[DFT (r2SCAN)] interstitial N at the coincidence interface of tetragonal WSi2(110) with Ta-terminated WC-type TaN(0001), most stable site, one solute atom per 0.71 nm², matched at 4:9 surface cells, rotated by 0.2°, TaN strained by 3.1% and 2.3% (remark: an idealized interface, with no sites tried inside the TaN): closest N-Ta separation at the solute atom = 2.05 Å, closest N-Si separation at the solute atom = 2.05 Å, closest N-W separation at the solute atom = 2.11 Å, Bader charge of the N solute = -1.76 e, atomic volume of the N solute (Voronoi) = 10.2 Å³
[DFT (r2SCAN)] N at the coincidence interface of Ir(111) with Ta-terminated WC-type TaN(0001), most stable site, one solute atom per 1.02 nm², matched at 16:13 surface cells, rotated by 13.9°, TaN strained by 2.7% and 2.7% (remark: an idealized interface, with no sites tried inside the TaN): closest N-Ta separation at the solute atom = 2.05 Å, closest N-Ir separation at the solute atom = 2.37 Å, shortest N-N distance from the solute = 2.81 Å, Bader charge of the N solute = -1.40 e, atomic volume of the N solute (Voronoi) = 11.0 Å³